Simulation summary

With DFT-PBE, we obtain for the (100) face of AsMn (Pnma) (film thickness 10.8 Å) a density of electronic states g(E) within roughly 0.2 eV on either side of the Fermi level of 0.528 states/eV per atom, a spin polarisation near the Fermi level of -28.97 % and a maximum local spin moment of 3.178 μ_B.
Calculations on a two-dimensional structure of Bi$_4$Sb$_2$Te$_9$ with DFT (r2SCAN) yield an ionization potential of 5.3 eV.